Simulation summary

In5GaPSbAs4 (space group Cm) by WC => energy of mixing ΔE_mix (reference states: In5GaPSb5 and In5GaPAs5, both in space group Cm) 14.98 meV per atom